HSE06 hybrid DFT gives Cd2Hg3ZnSe6 (Cm) (under an applied pressure of 4 GPa) a cell volume per atom of 26 Å³/atom.
PET-MAD-S 1.6 (machine-learned potential) predicts that Sr4BaS5 (I4/m) (remark: without LO-TO splitting) has a highest optical phonon frequency at Γ of 230 1/cm.
r²SCAN+D3(BJ) predicts that La2Cu2PbSn (P-6m2) has a cell volume per atom of 25 Å³/atom.
DFT-LDA gives BaSrHgPb (F-43m) a cell volume per atom of 33 Å³/atom.
HSE06 hybrid DFT gives NaSrSb (P6_3/mmc) a cell volume per atom of 32 Å³/atom.
Experimentally, unstrained KCNS (Pbcm) has a refractive index of 1.66 (at 589 nm). GGA-PBEsol gives orthorhombic KCNS (+3% uniaxial deformation along [100]) a min. optical phonon freq. at Γ (imag. as negative) of 59.15 1/cm, a mean electronic dielectric constant ε∞ of 2.932 and a polarization-averaged long-wavelength refractive index of 1.712.
TASK predicts that TiPdPb (F-43m) has an electron band mass of 0.94 m_0.
r2SCAN meta-GGA gives Hf4CoNi3Ge4 (I-42m) an a of 5.360 Å, a cell length c of 12.73 Å, a mass density of 11.25 g/cm³, an average nearest-neighbour interatomic distance of 2.530 Å, a minimum first-shell distance around Co of 2.436 Å and a longest Co bond length in the first coordination shell of 2.791 Å.